First-principles data

According to r²SCAN, NiCaN [#131] has an e-ph-limited resistivity at 300 K, minimised over current direction of 2.90 μΩ-cm, a ρ_max/ρ_min over crystal directions of 41.81 and a r2SCAN relative temperature coefficient of the electron-phonon resistivity, d(ln ρ)/dT, at 300 K of 0.452 % per K.

According to GGA-PBEsol, InCuPd2 [#139] has an e-ph-limited resistivity at 300 K, minimised over current direction of 2.37 μΩ-cm, a ρ_max/ρ_min over crystal directions of 1.90, a phonon-limited electrical resistivity at 77 K from the Ziman formula of 0.64 μΩ-cm, a phonon-limited (1/ρ)(dρ/dT) at T = 300 K of 0.35 % per K, a Drude relaxation time at 300 K of 29.5 fs and an unscreened plasma energy ħω_p calculated with the PBEsol functional of 6.91 eV.